| compound | symmetry | system | method | result |
|---|---|---|---|---|
| Ti3Co3RuAl | C2221 | - | DFT-r2SCAN | density of states within about 0.4 eV of the Fermi energy 0.398 states/eV per atom; spin polarisation near the Fermi level 79.48 %; largest single-site spin moment (m_max) 1.214 μ_B |
| Ni2Cu5 | C2/c | fixed Pd2Cu5 cell | vdW-DF2 | density of states within about 0.4 eV of the Fermi energy 0.823 states/eV per atom |
| FePd2Au | P4/mmm | spins 120° spiral | AM05 | density of states within about 0.4 eV of the Fermi energy 0.818 states/eV per atom; largest single-site spin moment (m_max) 3.079 μ_B; energy difference E − E(ferromagnetic start) 86.45 meV per Fe atom |
| Pd3TaTeSe7 | Pm | under uniaxial strain of -2.4% in the [001] direction | DFT (LDA) | density of states within about 0.4 eV of the Fermi energy 0.446 states/eV per atom |
| Mn5CoSn6 | Immm | - | DFT-HSE06 | density of states within about 0.4 eV of the Fermi energy 0.348 states/eV per atom; spin polarisation near the Fermi level 1.67 %; largest single-site spin moment (m_max) 4.161 μ_B |
| Ga7N5P2 | R3m | - | optPBE-vdW | density of states within about 0.4 eV of the Fermi energy 0.059 states/eV per atom |
| YFe2Al2 | I4/mmm | ↑↓↑↓ spin stacking of (110) planes | DFT-PBEsol | density of states within about 0.4 eV of the Fermi energy 1.035 states/eV per atom; largest single-site spin moment (m_max) 0.844 μ_B; energy relative to the ferromagnetically initialized state 0.05 meV per Fe atom |
| Ni8Sb2P | C2/m | fixed Ni8As2P cell | DFT-PBEsol | density of states within about 0.4 eV of the Fermi energy 0.534 states/eV per atom |